## Pd₃Co₂In₂ (C2/m)
PET-OMat-S (machine-learned potential) results
minimum optical phonon frequency ω_min at the Γ point (imaginary modes negative): 79.46 1/cm

## TiTaNbCo (F4̄3m)
GGA-PBEsol results
minimum optical phonon frequency ω_min at the Γ point (imaginary modes negative): 178.7 1/cm